Calculated properties

formula; space group; case; functional; remark; result
4H-SiC; P63mc; interstitial H next to interstitial N, in its lowest form at each charge; HSE06; not checked against measurements; "Ω_rel for q = +1 with E_F at the valence-band maximum 11.8 Å3; trace of the relaxation volume tensor for q = +1, E_F at the CBM 12.2 Å3; sensitivity of the defect formation energy to biaxial tensile strain in the (001) plane, charge state +1, electron chemical potential at the VBM -359 meV/%; strain derivative of the defect formation energy for uniaxial stress along [100] (tensile strain positive), charge state +1, E_F at the VBM, minimum over defect orientations -181 meV/%; strain coefficient of the formation energy (tension positive) for uniaxial loading along [100] with free lateral relaxation, most positive over orientations, charge +1, Fermi level at E_V -63 meV/%"
elemental silicon; -; H–C complex (H_i–C_i), in its lowest form at each charge; HSE06; -; "relaxation volume in charge state 0 9.1 Å3; (dE_f/dε_∥)_min over orientations, (001) biaxial strain, tension positive, q = 0 -159 meV/%; biaxial strain coefficient of the defect formation energy ((001) plane, tensile positive), highest value over all orientations, charge state 0 98 meV/%; rate of change of the formation energy with uniaxial-stress tensile strain along [110], q = 0, lowest value over orientations -79 meV/%; strain sensitivity of the defect formation energy under [110] uniaxial tensile stress, signed maximum over orientations (q = 0) 97 meV/%"
metallic silver; -; substitutional Nb (Nb_Ag); r2SCAN; the same calculation in PBEsol missed its lab check; "trace of the relaxation volume tensor 2.2 Å3; formation energy sensitivity to equibiaxial tensile strain in the (111) plane, ∂E_form/∂ε -15 meV/%; slope of defect formation energy vs. axial tensile strain, uniaxial stress in the [100] direction -2 meV/%"
wurtzite AlN; P63mc; Mg on Al's site next to a vacancy of Al, in its lowest form at each charge; r2SCAN; "the spin is unsure; not checked against measurements"; "Ω_rel for q = -1 with E_F at the valence-band maximum 8.6 Å3; trace of the relaxation volume tensor for q = -1, E_F at the CBM 1.8 Å3; sensitivity of the defect formation energy to biaxial tensile strain in the (001) plane, charge state -1, electron chemical potential at the VBM -294 meV/%; strain derivative of the defect formation energy for uniaxial stress along [100] (tensile strain positive), charge state -1, E_F at the VBM, minimum over defect orientations -108 meV/%; strain coefficient of the formation energy (tension positive) for uniaxial loading along [100] with free lateral relaxation, most positive over orientations, charge -1, Fermi level at E_V -103 meV/%"
indium gallium zinc oxide; No. 10; Zn–Li complex (Zn_Ga–Li_Zn), with its cations ordered, in its lowest form at each charge; HSEsol; not checked against measurements; "Ω_rel for q = -1 with E_F at the valence-band maximum 0.9 Å3; trace of the relaxation volume tensor for q = -1, E_F at the CBM -2.7 Å3"
gallium monoarsenide; -; Na in an interstitial position (Na_i), in the lowest form on its migration path; PBEsol; the same calculation in r2SCAN missed its lab check; "Ω_rel for q = +1 with E_F at the valence-band maximum 16.8 Å3; trace of the relaxation volume tensor for q = +1, E_F at the CBM 33.9 Å3"
Mo; Im-3m; Cu on Mo's site next to a vacancy of Mo, in the lowest form on its migration path; r2SCAN; the same calculation in PBEsol missed its lab check; trace of the relaxation volume tensor -8.7 Å3
monoclinic hafnium(IV) oxide; No. 14; substitutional Zr on the Hf site (Zr_Hf), in its lowest form at each charge; r2SCAN; not checked against measurements; "relaxation volume in charge state 0 0.8 Å3; strain derivative of the formation energy in charge state 0 under tensile biaxial strain in the (001) plane -15 meV/%; strain derivative of the defect formation energy under uniaxial tension along [100], charge state 0 -4 meV/%"
baddeleyite (zirconium(IV) oxide); -; vacancy–Al complex (V_O–Al_Zr), in its lowest form at each charge; r2SCAN; not checked against measurements; "Ω_rel for q = +1 with E_F at the valence-band maximum -3.4 Å3; trace of the relaxation volume tensor for q = +1, E_F at the CBM -3.3 Å3; sensitivity of the defect formation energy to biaxial tensile strain in the (001) plane, charge state +1, electron chemical potential at the VBM 162 meV/%; rate of change of formation energy with axial tensile strain, stress applied along [100] only, charge +1, electron chemical potential at the valence band maximum 34 meV/%"
calcium difluoride; No. 225; P in an interstitial position (P_i), in the lowest form on its migration path; r2SCAN; "a rival form or path lies close; not checked against measurements"; "Ω_rel for q = -1 with E_F at the valence-band maximum 35.8 Å3; trace of the relaxation volume tensor for q = -1, E_F at the CBM 25.1 Å3"
cassiterite (tin(IV) oxide); -; substitutional Al on the Sn site (Al_Sn), in its lowest form at each charge; DD-r2SCAN; not checked against measurements; "Ω_rel for q = -1 with E_F at the valence-band maximum -7.1 Å3; trace of the relaxation volume tensor for q = -1, E_F at the CBM -15.7 Å3; sensitivity of the defect formation energy to biaxial tensile strain in the (001) plane, charge state -1, electron chemical potential at the VBM 83 meV/%; rate of change of formation energy with axial tensile strain, stress applied along [100] only, charge -1, electron chemical potential at the valence band maximum 16 meV/%"
HfZrO4; Pc; W on Hf's site, an ordered alloy, in its lowest form at each charge; r2SCAN; not checked against measurements; relaxation volume in charge state 0 -2.3 Å3
Ta; Im-3m; Au on Ta's site next to a vacancy of Ta, in the lowest form on its migration path; RPBE; the same calculation in PBEsol missed its lab check; trace of the relaxation volume tensor -9.6 Å3
aluminium; No. 225; Sn_Al at the (111) CTB; r2SCAN (VASP); -; ΔV_rel at a site remote from the fault plane 10.8 Å3
gallium monophosphide; -; C in an interstitial position (C_i), in the lowest form on its migration path; PBEsol; not checked against measurements; relaxation volume in charge state 0 9.1 Å3
nickel monoaluminide; No. 221; substitutional Sb on the Ni site (Sb_Ni); r2SCAN; -; "defect relaxation volume (216-site supercell) 16.4 Å3; shortest defect–Al distance 2.69 Å; Bader charge on the Sb point-defect atom -1.48 e"
gallium mononitride; -; substitutional Mn on the Ga site (Mn_Ga), in its lowest form at each charge; DD-r2SCAN; not checked against measurements; "Ω_rel for q = +1 with E_F at the valence-band maximum 0.0 Å3; trace of the relaxation volume tensor for q = +1, E_F at the CBM 6.0 Å3; sensitivity of the defect formation energy to biaxial tensile strain in the (001) plane, charge state +1, electron chemical potential at the VBM -63 meV/%; strain derivative of the defect formation energy for uniaxial stress along [100] (tensile strain positive), charge state +1, E_F at the VBM, minimum over defect orientations -38 meV/%; strain coefficient of the formation energy (tension positive) for uniaxial loading along [100] with free lateral relaxation, most positive over orientations, charge +1, Fermi level at E_V 13 meV/%"
ruthenium monoaluminide; No. 221; substitutional Sn on the Al site (Sn_Al); r2SCAN; -; "defect relaxation volume (216-site supercell) 6.8 Å3; shortest defect–Ru distance 2.63 Å; Bader charge on the Sn point-defect atom 0.60 e"
fcc Ir; Fm-3m; vacancy of Ir; PBEsol; this method missed its lab check; "trace of the relaxation volume tensor -5.2 Å3; formation energy sensitivity to equibiaxial tensile strain in the (111) plane, ∂E_form/∂ε 188 meV/%; slope of defect formation energy vs. axial tensile strain, uniaxial stress in the [100] direction 55 meV/%"
carbon; No. 227; substitutional Cl (Cl_C), in its lowest form at each charge; DD-r2SCAN; the spin is unsure; "relaxation volume in charge state 0 12.0 Å3; (dE_f/dε_∥)_min over orientations, (001) biaxial strain, tension positive, q = 0 -677 meV/%; biaxial strain coefficient of the defect formation energy ((001) plane, tensile positive), highest value over all orientations, charge state 0 -600 meV/%; rate of change of the formation energy with uniaxial-stress tensile strain along [110], q = 0, lowest value over orientations -409 meV/%; strain sensitivity of the defect formation energy under [110] uniaxial tensile stress, signed maximum over orientations (q = 0) -261 meV/%"
monoclinic gallium sesquioxide; -; Mn in an interstitial position (Mn_i), in the lowest form on its migration path; r2SCAN; "a rival form or path lies close; not checked against measurements"; "Ω_rel for q = +2 with E_F at the valence-band maximum 17.6 Å3; trace of the relaxation volume tensor for q = +2, E_F at the CBM 32.0 Å3"
beta-trisilicon tetranitride; No. 176; O–B complex (O_i–B_Si), in its lowest form at each charge; DD-r2SCAN; not checked against measurements; "Ω_rel for q = -1 with E_F at the valence-band maximum -4.8 Å3; trace of the relaxation volume tensor for q = -1, E_F at the CBM -7.0 Å3; sensitivity of the defect formation energy to biaxial tensile strain in the (001) plane, charge state -1, electron chemical potential at the VBM 156 meV/%; strain derivative of the defect formation energy for uniaxial stress along [100] (tensile strain positive), charge state -1, E_F at the VBM, minimum over defect orientations -10 meV/%; strain coefficient of the formation energy (tension positive) for uniaxial loading along [100] with free lateral relaxation, most positive over orientations, charge -1, Fermi level at E_V 91 meV/%"
Zr3Al; No. 221; Zr antisite on the Al site (Zr_Al); r2SCAN; -; defect relaxation volume (108-site supercell) 11.8 Å3
B20 CoSi; P213; Sn on Co's site; PBEsol; not checked against measurements; "trace of the relaxation volume tensor 15.0 Å3; formation energy sensitivity to equibiaxial tensile strain in the (001) plane, ∂E_form/∂ε -275 meV/%; slope of defect formation energy vs. axial tensile strain, uniaxial stress in the [100] direction -99 meV/%"
Mo3Al; Pm-3n; off-center O on Al's site; r2SCAN; -; "defect relaxation volume (216-site supercell) -0.6 Å3; shortest defect–Mo distance 1.99 Å; off-center displacement of the O defect atom 1.11 Å"
CuAu-I ordered InGaAs2; P-4m2; Ru on Ga's site, an ordered alloy, in its lowest form at each charge; HSE06; not checked against measurements; "Ω_rel for q = +1 with E_F at the valence-band maximum -3.7 Å3; trace of the relaxation volume tensor for q = +1, E_F at the CBM 12.9 Å3; sensitivity of the defect formation energy to biaxial tensile strain in the (001) plane, charge state +1, electron chemical potential at the VBM -14 meV/%; dE_f/dε under uniaxial stress ∥ [100] (tetragonal setting, tensile ε > 0, charge state +1, E_F = E_VBM) -7 meV/%"
palladium; No. 225; C in an interstitial position (C_i), most stable site, C next to 6 Pd; r2SCAN; "run without spin, though r2SCAN would give the crystal moments; rough, from a coarse k-mesh"; trace of the relaxation volume tensor 8.5 Å3
low quartz (silicon(IV) oxide); -; F–F complex (F_O–F_O), in its lowest form at each charge; DD-r2SCAN; not checked against measurements; "relaxation volume in charge state 0 9.2 Å3; strain derivative of the formation energy in charge state 0 under tensile biaxial strain in the (001) plane -26 meV/%; rate of change of the formation energy with uniaxial-stress tensile strain along [100], q = 0, lowest value over orientations -56 meV/%; strain sensitivity of the defect formation energy under [100] uniaxial tensile stress, signed maximum over orientations (q = 0) 15 meV/%"
osmium monosilicide; No. 221; Os self-interstitial (Os_i), Os-Os dumbbell on Os's site, oriented about ⟨01-1⟩; r2SCAN; -; "defect relaxation volume (108-site supercell) 30.5 Å3; Bader charge of the Os interstitial -1.44 e"
bixbyite yttrium sesquioxide; -; vacancy–B complex (V_Y–B_Y), in the lowest form on its migration path; HSE06; "a rival form or path lies close; not checked against measurements"; "Ω_rel for q = -3 with E_F at the valence-band maximum 9.0 Å3; trace of the relaxation volume tensor for q = -3, E_F at the CBM -5.0 Å3"
α-aluminum(III) oxide; -; substitutional Ir on the Al site (Ir_Al), in its lowest form at each charge; HSE06; not checked against measurements; "relaxation volume in charge state 0 6.7 Å3; strain derivative of the formation energy in charge state 0 under tensile biaxial strain in the (001) plane -173 meV/%; strain derivative of the defect formation energy under uniaxial tension along [100], charge state 0 -61 meV/%"
wurtzite BeO; P63mc; interstitial H next to interstitial H, in its lowest form at each charge; r2SCAN; "the pair may not be bound; not checked against measurements"; "Ω_rel for q = -2 with E_F at the valence-band maximum 13.7 Å3; trace of the relaxation volume tensor for q = -2, E_F at the CBM -2.1 Å3; sensitivity of the defect formation energy to biaxial tensile strain in the (001) plane, charge state -2, electron chemical potential at the VBM -396 meV/%; rate of change of formation energy with axial tensile strain, stress applied along [100] only, charge -2, electron chemical potential at the valence band maximum -149 meV/%"